{"formula": "ordered Mn2CoSi0.25Ge0.75", "sg": "P-43m, #215", "xc": "r²SCAN", "cell volume per atom [Å^3/atom]": 13.0}
{"formula": "K2NiF6 (potassium hexafluoronickelate(IV))", "sg": "Fm-3m, #225", "xc": "MS1", "calculated energy band gap [eV]": 3.11}
{"formula": "NaO", "sg": "Cmce", "case": "(110) surface, 10.7 Å film", "xc": "WC", "remark": "doubtful: it includes the strain energy of another functional's geometry", "specific surface energy [J m-2]": 0.54}
{"formula": "ordered Mo1.5W1.5Ir2Ni", "sg": "Imm2, #44", "xc": "GGA-PBEsol", "electronic DOS in a window of about ±0.4 eV centered on the Fermi energy [states/eV per atom]": 0.779, "formation energy referenced to the P-6m2 phases of Mo3Ir2Ni and W3Ir2Ni [meV atom⁻¹]": 0.132}